According to EAM (force field), hexagonal AlTi (P-6m2) (biaxial ε_∥ = -0.8%, (11-20) plane) has an E_strain of 0.817 meV/atom and an average in-plane normal stress (+ tensile, − compressive) of -0.935 GPa.

At the PET-OMat-S (machine-learned potential) level, hexagonal NbVN2 (P-6m2) (ε_biax = +3% in the (11-20) plane, all other strains zero) shows an E_strain of 35.56 meV/atom and an average in-plane normal stress (+ tensile, − compressive) of 17.66 GPa.